Simulation summary

gaseous InF3(PMe3), name: trifluoro(trimethylphosphine)indium
functional: binary-encounter-Bethe (BEB) theory on Hartree-Fock orbitals with an ωB97M-V threshold
remark: not checked against measurements
total ionisation cross section σ<sub>ion</sub> for 100 eV electrons: 16.7 Å²
total ionisation cross section σ<sub>ion</sub> for 200 eV electrons: 14.4 Å²
total ionisation cross section σ<sub>ion</sub> for 500 eV electrons: 9.05 Å²
total ionisation cross section σ<sub>ion</sub> for 1000 eV electrons: 5.66 Å²

DB_N (Si–N–Si site) in the vicinity of the SiO<sub>2</sub>-on-Si<sub>3</sub>N<sub>4</sub> interface, 0.4 angstroms inside the Si<sub>3</sub>N<sub>4</sub> (amorphous) from interface 1
functional: r2SCAN meta-GGA
remark: one site in one model; the glass itself may hold the carrier; the same calculation in HSE06 missed its lab check
E(0/-1) − E<sub>V</sub>, with E<sub>V</sub> of amorphous Si<sub>3</sub>N<sub>4</sub>: 0.25 eV

Mg/Hf co-substituted wurtzite AlN with cation-site fractions of 8.33% Mg and 8.33% Hf, zero external stress, random alloy modelled by one Al<sub>40</sub>Mg<sub>4</sub>Hf<sub>4</sub>N<sub>48</sub> SQS
functional: r²SCAN+rVV10
remark: not checked against measurements
lattice parameter a: 3.171 Å
unit-cell parameter c: 4.999 Å

hcp Ru asymmetric GB, 57°, (6 -1 -5 -9)/(-2 5 -3 -11)
functional: GGA-PBEsol
remark: not checked against measurements
interfacial energy of the grain boundary: 2.22 J/m2

gas-phase reaction [Al(NH2)3]2 → 2 Al(NH2)3
functional: ωB97M(2)//PBE0-D3(BJ)
remark: not checked against measurements; a structure keeps a stray imaginary mode
298 K dissociation enthalpy: 211.5 kJ/mol

scission of surface-bound CHCHCHCHC into surface-bound CHCHC and C<sub>2</sub>H<sub>2</sub> on Mo(321)
functional: RPBE//rev-vdW-DF2
E<sub>TS</sub> − E<sub>IS</sub>, with the adsorbed reactant as initial state: 0.73 eV

the gas-phase dissociative electron attachment e⁻ + MoCl3(OiPr) → MoCl3⁻ + OiPr
functional: ωB97M-V//ωB97X-D3(BJ)
remark: not checked against measurements
thermodynamic threshold energy at 0 K: 0.82 eV

a free-standing (011) film of 16 cation layers cut from monoclinic (P21/c) HfO2, bare
functional: r²SCAN+rVV10
remark: not checked against measurements
interlayer spacing between cation layers 1 and 2 (numbered from the surface, averaged over both faces): 1.255 Å
interlayer spacing between cation layers 2 and 3 (numbered from the surface, averaged over both faces): 2.269 Å
interlayer spacing between cation layers 3 and 4 (numbered from the surface, averaged over both faces): 1.481 Å
interlayer spacing between cation layers 4 and 5 (numbered from the surface, averaged over both faces): 2.158 Å
interlayer spacing between cation layers 5 and 6 (numbered from the surface, averaged over both faces): 1.514 Å
interlayer spacing between cation layers 6 and 7 (numbered from the surface, averaged over both faces): 2.142 Å